Computed values

With DFT (r2SCAN), we obtain for Mn24Co5 [C2, no. 5] a net spin moment of 0.00 Bohr magnetons per atom.